According to LAK on r²SCAN geometries, molybdenum-doped rutile GeO$_{2}$ (P42/mnm), 2.08% Ge-site substitution, 7.5×10²⁰ cm⁻³ (periodic array of neutral dopants, at the undoped r2SCAN lattice, no spin-orbit coupling) (remark: not checked against measurements) has a share of the conduction band edge on Mo of 0.3 % and a spin splitting of the conduction band edge (minority minus majority) of 0.007 eV.